Calculated properties

According to DFT (r2SCAN), tetragonal Hf2CrPd in P4/mmm, #123 has an electronic density of states at the Fermi level N(E_F) of 0.67 per eV per atom.
At the DFT (r2SCAN) level, orthorhombic SrMgAgAl2 in Imm2, #44 shows an unscreened free-electron (Drude) plasma energy of 5.19 eV, a minimum Drude plasma frequency over polarization directions of 4.72 eV, a position of the lowest plasmon resonance of 11.28 eV, a localized surface plasmon resonance quality factor −ε_1/ε_2 at 633 nm of 0.06, a solar-weighted absorptance of an optically thick sample of 37 % and a visible transmittance T_vis at a film thickness of 10 nm of 22 %.
According to DFT (r2SCAN), tetragonal FeAlGe in P4/nmm, #129 has a formation energy of -0.10 eV atom⁻¹.
According to DFT (r2SCAN), monoclinic CaAu2In2 in P2_1/m, #11 (remark: metallic, and in good metals electrons carry most of the heat) has a bulk/shear modulus ratio of 2.84, a longitudinal wave speed c_L of 3.13 km/s, a transverse sound velocity of 1.53 km/s, an average sound speed v_avg of 1.72 km/s, a Debye temperature (Θ_D) of 179 K and a κ_min of 0.42 W/(m·K).
At the r2SCAN+rVV10 level, orthorhombic SrCaCdP2 in Cmc2_1, #36 shows a calculated lowest direct bandgap of 1.53 eV.
At the r2SCAN shifted to the HSE06 gap level, orthorhombic AgCrHfSe4 in Imma, #74 shows a n (E ∥ a, λ = 589 nm) of 3.36, a n_b(589 nm) of 3.58 and an index of refraction for c-polarized light (589 nm) of 3.53.
At the r2SCAN+U level, monoclinic Sr3Co2NbO9 in C2, #5 shows an average QTAIM atomic volume of Sr of 15.7 Å3, an average QTAIM atomic volume of Co of 7.2 Å3, an average QTAIM atomic volume of Nb of 8.6 Å3 and an average QTAIM atomic volume of O of 12.4 Å3.
According to DFT (r2SCAN), rhombohedral MgSn(SO4)3 in R3c, #161 has a V/N of 13.9 Å³ per atom.
At the DFT (r2SCAN) level, rhombohedral Zn6Ga8Sn in R-3, #148 shows a 5s-projected electron count per Sn site in the occupied bands of 1.6, a DOS-weighted average of E − E_F over occupied Sn 5s states of -6.26 eV, a 5p-projected electron count per Sn site in the occupied bands of 2.2 and a DOS-weighted average of E − E_F over occupied Sn 5p states of -3.21 eV.
At the DFT (r2SCAN) level, Ta5Ru in C2/m shows an imaginary part of the dielectric constant due to interband transitions at 0.5 eV of 64, an imaginary part of the dielectric constant due to interband transitions at 0.75 eV of 35, an imaginary part of the dielectric constant due to interband transitions at 1 eV of 33, an imaginary part of the dielectric constant due to interband transitions at 1.25 eV of 33, an imaginary part of the dielectric constant due to interband transitions at 1.5 eV of 31 and an imaginary part of the dielectric constant due to interband transitions at 2 eV of 27.
At the DFT (r2SCAN) level, monoclinic CaAl2O4 (monocalcium aluminate) in P2_1, #4 shows an elastic tensor component C44 of 49.8 GPa, an elastic tensor component C55 of 62.4 GPa, an elastic tensor component C66 of 45.4 GPa, an elastic tensor component C15 of 12.8 GPa, an elastic tensor component C25 of -2.3 GPa and an elastic tensor component C35 of 5.9 GPa.
At the r2SCAN+rVV10 level, C10H8N6 in P21/c shows an energy offset between the first and second valence bands of 0.03 eV.